DFT results

- Ba4Al3Si5 in P-6m2, #187: r2SCAN+rVV10 formation energy -0.47 eV per atom
- ordered Zr0.75Ti0.25N in Pm-3m, #221: r2SCAN (remark: the magnetic order is undecided) magnetic moment 0.00 μB per atom
- Nb3Cr3N in Fd-3m, #227: r2SCAN+rVV10 bulk modulus 225 GPa
- PrMoN2 in Pnma: r2SCAN volume 13.5 Å³ per atom